Computed values

Crystal, Space group, Case, Method, Remark, Result
TiAg2BaF8, P2/m, 2 GPa, r2SCAN, -, longest distance from Ba to its first shell of neighbours 2.730 Å; change in volume -5.107 %
Ag2MgSiS4, P-42m, -, PBEsol, doubtful, mean electron mass 0.23 m_e
SnNi6Ta, P4/mmm, -, BEEF-vdW, -, volume 12.9 Å³/atom
TiTa4CN4, P3m1, -, PBEsol, without LO-TO splitting, top optical phonon 673 cm-1